Calculated properties

formula	symmetry	system	theory	cutoff frequency for 50% of the phonon heat transport in 100 nm grains [cm⁻¹]	cutoff frequency for 90% of the phonon heat transport in 100 nm grains [cm⁻¹]
iron vanadium oxide (FeV2O6)	C2/m	at 600 K	r2SCAN+U	126	687
calcium scandium aluminum sulfide (Ca2ScAlS5)	Cmc2_1	at 600 K	r²SCAN	94	291
IrAsSe	Pca2_1	at 300 K	r²SCAN	91	173
Hf3Pd4Bi2Sb2	I-42m	at 300 K	r²SCAN	45	113
CsTbZnSe3	Cmcm	at 600 K	r2SCAN+rVV10	44	136
Mg3NF3	Pm-3m	at 300 K	r²SCAN	182	331
NiSb2O4	P42/mbc	at 300 K	r2SCAN+U	59	271
MgZnS2	Pmn21	at 300 K	r²SCAN	80	152
barium indium aluminum telluride (BaInAlTe4)	P4/nbm	at 600 K	r2SCAN+rVV10	32	77
La3AuGeSe7	P6_3	at 600 K	r2SCAN+rVV10	32	85
barium samarium nickel oxide (BaSm2NiO5)	Immm	at 300 K	r2SCAN+U	77	295
indium chromium fluoride (InCrF6)	R-3	at 600 K	r2SCAN+U	62	213
Rb2Li2GeO4	P-1	at 300 K	r²SCAN	45	306
potassium metaborate	R-3c	at 300 K	r²SCAN	56	148
InTe	P-6m2	at 600 K	r2SCAN+rVV10	35	62
SrMgCr(PO4)2	P-1	at 300 K	r2SCAN+U	68	273
magnesium manganese oxide (MgMn5O8)	I-4m2	at 300 K	r2SCAN+U	94	331
AlSiTe	R-3m	at 600 K	r2SCAN+rVV10	79	187
ErBi2O4Cl	P4/mmm	at 300 K	r²SCAN	74	335
barium platinum sulfide (BaPt2S3)	P4_12_12	at 600 K	r²SCAN	51	375
strontium nickel oxide (Sr3Ni2O6)	R-3c	at 600 K	r2SCAN+U	74	242
ferrous pyrophosphate	P2_1/c	at 300 K	r2SCAN+U	110	314
Pb2UO2(PO4)2	P-1	at 300 K	r²SCAN	38	302
copper nickel gallium fluoride (CuNiGaF6)	P-31c	at 300 K	r2SCAN+U	60	244